First-principles data

* Si: silicon with 1 B and 1 Si added, structure 230bba: PBEsol ΔE vs. initial structure -0.39 eV